Simulation summary

Ta2TcB2 in Pmmn / DFT-r2SCAN / theoretical density: 13.49 g/cm³ / formation energy ΔEcp relative to the most competing phases: 51 meV/atom / cohesive energy (E_coh): 7.62 eV/atom / DOS(EF): 0.33 per eV per atom
CoPtGe2 in Pmn2_1, No. 31 / DFT-r2SCAN / B0: 146 GPa
GaZr3N3 in Pbcm / DFT-r2SCAN / mean atomic volume: 14 Å^3/atom
BaCuGeN in P4/nmm, (001) surface / PET-MAD, on structures that it relaxed and DFT didn't (remark: on (001), nearest to N) / energy barrier for NH3(ads) dissociation from a machine learning force field (MLFF), with structures optimised by the same model: 0.38 eV / NH3 dissociation TS energy from a machine-learning potential on structures it optimized: -0.04 eV
Nb6I13F in C222_1, No. 20, (010) surface / r2SCAN+rVV10 / surface energy: 0.1 J/m²
Ti2CO in R-3m, No. 166, (10-17) surface / DFT-r2SCAN / WF: 3.3 eV
Fe5Pd3 in C2/m, (11-1) surface / DFT-r2SCAN / surface energy: 1.9 J/m²
Li2Ni4O5 in P-3m1, No. 164 / r2SCAN+U+rVV10 / formation energy per atom: -1.4 eV/atom
PbGa7O9F7 in P2, No. 3 / DFT-HSE06 / calculated direct gap Eg^dir: 3.30 eV
claudetite II (As2O3) in P21/c, interstitial Ni / the study of a defect (r2SCAN+rVV10, against HSE06's band edges) / formation energy of the defect with the Fermi level at mid-gap, under growth conditions that favour it: 2.20 eV / formation energy of interstitial Ni at mid-gap, referenced to elemental Ni: 1.60 eV
TlAgZn7Be7S16 in Cm, No. 8 / r2SCANh / bandgap calculated with spin–orbit coupling (SOC): 1.56 eV / theoretical density: 3.91 g/cm³ / formation energy ΔEcp relative to the most competing phases: 79 meV/atom
TiVSb4 in P2/m, No. 10, (10-1) surface / DFT-r2SCAN / surface energy: 0.8 J/m²
sodium zinc orthosilicate in Pc, No. 7 / DFT-HSE06 / calculated band gap Eg: 5.1 eV
KGeP in R3m, No. 160, (11-20) surface, slab: large / the study of adsorption in HSE06 (starting from r2SCAN's structures) / HSE06 adsorption energy of H: -0.42 eV
uranyl divanadate in P2_1/c, No. 14 / DFT-r2SCAN / formation energy per atom: -2.9 eV/atom
CaNiMnO4 in Pmc2_1, No. 26 / r2SCAN+U, Reuss's bound at 300 K / r2SCAN+U Reuss bulk modulus BR at 300 K: 168.0 GPa